| compound | symmetry | case | functional | result |
|---|---|---|---|---|
| LaCuTeS | P21/c | - | GW (G0W0 from r²SCAN) | calculated Eg^dir 1.22 eV; calculated E_gap with SO coupling 1.07 eV; calculated SOC-corrected minimum direct gap 1.07 eV |
| Ta2VAu2 | I4/mmm | - | r2SCAN | principal component of the electric field gradient at the gold site -12.7 ×10²¹ V/m²; asymmetry parameter η of the Au EFG tensor 0.00; modulus of the gold nuclear quadrupole coupling e²Qq/h 168 MHz; highest Au NQR frequency 83.8 MHz |
| Ca2MgO3 | P-3m1 | - | r2SCAN | polaron effective mass mp* (holes) 3.7 mₑ |
| Zn3Se2S | Cc | Gd on the Zn site (GdZn), 4a site (0, 0.08, 0), most favorable growth conditions for the defect | r²SCAN with HSE06 band edges | midgap formation energy 1.28 eV |